Calculated properties

DFT (PBE) run on Pb3As2O8 (space group C2) (remark: doubtful: it includes the strain energy of another functional's geometry) finished: formation energy from the elements = -1.27 eV atom⁻¹; vs expt.: Pb3As2O8 (phase not stated): formation enthalpy = -1780.2 kJ/mol (single crystal, 298.15 K)
DFT (PBEsol) run on Cu5Ag3 (space group I4/mmm, tetragonal) finished: formation energy from the elements = 0.11 eV atom⁻¹
MS2 run on Ge7C (space group Cm, monoclinic) (remark: doubtful: it includes the strain energy of another functional's geometry) finished: formation energy from the elements = 0.29 eV atom⁻¹
optB86b-vdW run on InGaSeTe (space group Cm, monoclinic) (remark: doubtful: it includes the strain energy of another functional's geometry) finished: formation energy from the elements = -0.37 eV atom⁻¹